DFT results

La$_{2}$O$_{2}$ClI (P4mm) by PBEsol (remark: without LO-TO splitting) => highest optical phonon frequency at Γ 459 cm^-1
PdNiGe (P4/nmm), +0.5% [001] uniaxial strain by LDA => average DOS within approximately ±0.2 eV of the Fermi level 0.160 states/eV per atom, E$_{strained}$ − E$_{unstrained}$ 0.236 meV atom⁻¹, uniaxial stress (tension positive) 1.130 GPa